DFT results

cubic Ni<sub>12</sub>Zn<sub>4</sub>N<sub>3</sub> [No. 229] was studied in DFT-r2SCAN, where its heat of formation equals -0.17 eV per atom.